| compound | system | functional | remark | result |
|---|---|---|---|---|
| gas-phase abstraction reaction of W(CH3)6 with NH2 to give W(CH2)(CH3)5 and NH3 | - | ωB97M-V//ωB97X-D3(BJ) | this method missed its lab check on transition metals' reaction enthalpies; a species has a lower, rearranged form | reaction enthalpy at 298 K -41.7 kJ/mol; Gibbs energy of reaction at 100 °C and 1 bar -49.8 kJ/mol; Gibbs energy of reaction at 200 °C and 1 bar -51.6 kJ/mol; Gibbs energy of reaction at 300 °C and 1 bar -53.4 kJ/mol; Gibbs energy of reaction at 400 °C and 1 bar -55.2 kJ/mol |
| exchange reaction MoO2(CH3)Br(g) + Al(CH3)3(g) → MoO2(CH3)2(g) + Al(CH3)2Br(g) | - | ωB97M-V//ωB97X-D3(BJ) | not checked against measurements | reaction enthalpy at 298 K -30.4 kJ/mol; Gibbs energy of reaction at 100 °C and 1 bar -31.2 kJ/mol; Gibbs energy of reaction at 200 °C and 1 bar -31.4 kJ/mol; Gibbs energy of reaction at 300 °C and 1 bar -31.7 kJ/mol; Gibbs energy of reaction at 400 °C and 1 bar -32.0 kJ/mol |
| the gas-phase protolysis SnH(CH3)3 + H2 → SnH2(CH3)2 + CH4 | - | PBE0-D3(BJ)//ωB97X-D3(BJ) | - | reaction enthalpy at 298 K -35.2 kJ/mol |
| gas-phase reaction RuCp2 + Si(OCH3)(OSiH3)3 → Ru(CH3O)Cp + Si(OSiH3)3(cyclo[CHCHCHCHCH]) | second reactant: a molecular model of a methoxy group; surface modeled: silica | PW6B95-D3(BJ)//ωB97X-D3(BJ) | not checked against measurements | reaction enthalpy at 298 K 341.3 kJ/mol |